Calculations on the potassium copper tantalum sulfide KCu2TaS4 (Ama2) with r²SCANh yield a calculated band gap of 2.9 eV.